Computed values

Sn₄Co₂Rh₂SrBa (space group Imma, no. 74) / r²SCAN / crystal density: 7.824 g/cm^3 / average distance from each atom to its closest neighbor: 2.769 Å / unit-cell edge length a: 6.430 Å / length of lattice vector b: 6.448 Å / unit cell dimension c: 20.96 Å / mean interatomic distance between barium and its 18 nearest neighbouring atoms: 3.528 Å
intermetallic La₂Ni₃Au₄ (space group Fmmm, no. 69) / r²SCAN / crystal density: 12.46 g/cm^3 / average distance from each atom to its closest neighbor: 2.754 Å / unit-cell edge length a: 5.340 Å / length of lattice vector b: 9.149 Å / unit cell dimension c: 13.54 Å / mean interatomic distance between gold and its 11 nearest neighbouring atoms: 2.964 Å
intermetallic Pt₂Pd₁₂CdAg (space group I4/mmm, no. 139) / r²SCAN / crystal density: 12.74 g/cm^3 / average distance from each atom to its closest neighbor: 2.772 Å / unit-cell edge length a: 5.557 Å / unit cell dimension c: 15.93 Å / mean interatomic distance between cadmium and its 12 nearest neighbouring atoms: 2.809 Å / mean interatomic distance between silver and its 12 nearest neighbouring atoms: 2.804 Å
Ba4Pt8As3P (space group C222) / r²SCAN / crystal density: 8.985 g/cm^3 / average distance from each atom to its closest neighbor: 2.633 Å / unit-cell edge length a: 7.417 Å / length of lattice vector b: 15.90 Å / unit cell dimension c: 7.414 Å / mean interatomic distance between phosphorus and its 4 nearest neighbouring atoms: 2.278 Å
CuAg3V4O12 (space group Immm) / r²SCAN / crystal density: 6.434 g/cm^3 / average distance from each atom to its closest neighbor: 1.970 Å / unit-cell edge length a: 7.366 Å / length of lattice vector b: 7.366 Å / unit cell dimension c: 7.448 Å / mean interatomic distance between copper and its 4 nearest neighbouring atoms: 2.011 Å
BaMnRhAs₂ (barium manganese rhodium arsenide) (space group I-4m2, no. 119) / PBEsol / crystal density: 7.254 g/cm^3 / average distance from each atom to its closest neighbor: 2.611 Å / mean interatomic distance between arsenic and its 4 nearest neighbouring atoms: 2.425 Å
Sr₃PbCu₂O₆ (strontium lead copper oxide) (space group C2, no. 5) / r²SCAN / crystal density: 6.564 g/cm^3 / average distance from each atom to its closest neighbor: 2.141 Å / unit-cell edge length a: 5.271 Å / length of lattice vector b: 12.69 Å / unit cell dimension c: 5.271 Å / conventional-cell β: 96.06 deg
intermetallic V₄PdAu₃Ni₁₆ (space group P-43m, no. 215) / r²SCAN / crystal density: 10.75 g/cm^3 / average distance from each atom to its closest neighbor: 2.443 Å / unit-cell edge length a: 6.575 Å / mean interatomic distance between palladium and its 16 nearest neighbouring atoms: 2.736 Å / mean interatomic distance between gold and its 16 nearest neighbouring atoms: 2.764 Å
Y₃Ca₃P₃TeS₂ (space group Cm, no. 8) / HSE06 / crystal density: 3.772 g/cm^3 / average distance from each atom to its closest neighbor: 2.806 Å / unit-cell edge length a: 7.102 Å / length of lattice vector b: 12.29 Å / unit cell dimension c: 7.177 Å / conventional-cell β: 109.3 deg
Y2Au2ZnHg2 (space group Cm) / r²SCAN / crystal density: 11.41 g/cm^3 / average distance from each atom to its closest neighbor: 2.752 Å / unit-cell edge length a: 10.06 Å / length of lattice vector b: 4.564 Å / unit cell dimension c: 6.877 Å / conventional-cell β: 106.8 deg
Cu₄Mo₃WO₁₄ (copper molybdenum tungsten oxide) (space group P1, no. 1) / r²SCAN / crystal density: 5.841 g/cm^3 / average distance from each atom to its closest neighbor: 1.812 Å / unit-cell edge length a: 6.001 Å / length of lattice vector b: 7.121 Å / unit cell dimension c: 7.385 Å / mean interatomic distance between molybdenum and its 4 nearest neighbouring atoms: 1.843 Å
GaCs₆BAs₄ (space group C2, no. 5) / r²SCAN / crystal density: 3.818 g/cm^3 / average distance from each atom to its closest neighbor: 2.827 Å / unit-cell edge length a: 10.56 Å / length of lattice vector b: 10.10 Å / unit cell dimension c: 10.19 Å / conventional-cell β: 109.6 deg